{"compound": "BaRh2GeAs", "space_group": "I4mm", "method": "MACE-MPA-0 (machine-learned potential)", "formation energy [eV per atom]": -0.82}
{"compound": "LiB", "space_group": "P63/mmc", "system": "at the lattice parameters of IrB", "method": "r2SCAN", "electronic density of states near the Fermi level (within about 0.2 eV) [states/eV per atom]": 0.423, "average vF [10⁵ m/s]": 6.243}
{"compound": "NbRuPtCu", "space_group": "Pmmm", "method": "AM05", "electronic density of states near the Fermi level (within about 0.2 eV) [states/eV per atom]": 0.248, "average vF [10⁵ m/s]": 4.902}
{"compound": "Ca2ZnO3", "space_group": "Immm", "method": "rigid-ion Morse (force field)", "lowest zone-center optical phonon frequency (negative if imaginary) [cm^-1]": -99.44}
{"compound": "Zr2SiGeO8", "space_group": "I-4m2", "system": "under biaxial strain of +1% in the (110) plane", "method": "SevenNet-l3i5 (machine-learned potential)", "volume per atom [Å³ per atom]": 11.9}
{"compound": "SrGe4O9", "space_group": "C2", "method": "PBEsol", "θD from the mean sound velocity [K]": 454.1}
{"compound": "Hf2TiSiO8", "space_group": "I-4m2", "system": "under 9 GPa", "method": "PET-OMat-S+D3(BJ) (machine-learned potential)", "κl,avg (300 K) [W/m-K]": 4.734, "lattice thermal conductivity perpendicular to the c axis at room temperature [W/m-K]": 4.506, "phonon thermal conductivity along the c-axis at room temperature [W/m-K]": 5.189, "orientation-averaged phonon thermal conductivity at room temperature for isotopically pure material [W/m-K]": 4.745}
{"compound": "Ta4Au", "space_group": "Fmmm", "system": "under biaxial strain of -1% in the (010) plane", "method": "r2SCAN", "volume per atom [Å³ per atom]": 17.6}
{"compound": "Hf5Hg", "space_group": "P4/mmm", "method": "PBEsol", "lowest zone-center optical phonon frequency (negative if imaginary) [cm^-1]": 53.28}
{"compound": "HgBe3S3Se", "space_group": "R3m", "method": "r²SCAN+D3(BJ)", "hole eff. mass (directional harmonic avg.) [m0]": 0.698}
{"compound": "LaYBi2", "space_group": "R-3m", "method": "MACE-MPA-0 (machine-learned potential)", "K0 [GPa]": 49}
{"compound": "CdZn3Te2Se2", "space_group": "Amm2", "method": "PBEsol", "remark": "doubtful", "mean clamped-ion dielectric constant": 8.628, "orientationally averaged refractive index in the long-wavelength limit": 2.937}
{"compound": "Ni5Au", "space_group": "P4/mmm", "method": "OFR2", "magnetic moment [μ_B/atom]": 0.50}
{"compound": "ordered ZrS1.5Te0.5", "space_group": "P3m1", "method": "r²SCAN+rVV10", "volume per atom [Å³ per atom]": 25.2}
{"compound": "ordered Mg0.2Hg0.8Se", "space_group": "I-4m2", "method": "PET-MAD-S 1.6 (machine-learned potential)", "lowest zone-center optical phonon frequency (negative if imaginary) [cm^-1]": 19.16}
{"compound": "ordered Hf0.75Zr0.25H2", "space_group": "I4/mmm", "method": "LAK", "electronic density of states near the Fermi level (within about 0.4 eV) [states/eV per atom]": 0.185}
{"compound": "Cu2CdSnS2Te2", "space_group": "Fmm2", "system": "under 2 GPa", "method": "PET-OMat-S (machine-learned potential)", "remark": "without LO-TO splitting", "ω_max(Γ) [cm^-1]": 288}
{"compound": "AlZn3", "space_group": "R-3m", "system": "under biaxial strain of +1.5% in the (0001) plane", "method": "MS2", "electronic density of states near the Fermi level (within about 0.2 eV) [states/eV per atom]": 0.284, "average vF [10⁵ m/s]": 14.05}
{"compound": "SiTeH2", "space_group": "Cm", "method": "DSH", "calculated Eg (direct) [eV]": 2.941}
{"compound": "CsSnGaF6", "space_group": "P1", "system": "uniaxial [001] strain of -1.2%", "method": "CAM-B3LYP", "remark": "doubtful: this method may have relaxed the cell to another structure than the given one", "calculated Eg (direct) [eV]": 9.145}
{"compound": "CaSiGeO5", "space_group": "C2/c", "method": "rigid-ion Morse (force field)", "K0 [GPa]": 156}
{"compound": "inverse perovskite Ca3SnO", "method": "PBEsol", "speed of sound (longitudinal, polycrystalline) [km s⁻¹]": 5.708, "transverse wave speed cT in a polycrystalline solid [km s⁻¹]": 3.583, "θD from the mean sound velocity [K]": 420.2}
{"compound": "open-framework Si (Si24)", "space_group": "Cmcm", "system": "+3.38% shear strain between [010] and [001]", "method": "HSE06", "avg. NN distance rNN [Å]": 2.340, "shortest Si–X distance (X in the first shell) [Å]": 2.332, "distance from silicon to the furthest atom in its first coordination sphere [Å]": 2.390}
{"compound": "BaSrCa2P2O", "space_group": "I4mm", "method": "HSE06", "volume per atom [Å³ per atom]": 24.6}